Calculated properties

Formula	Space group	Method	J_s [T]	Spin polarisation at the Fermi level [%]
Ge2 Hf1 Y2	P4/mbm, no. 127	r²SCAN	0.025	16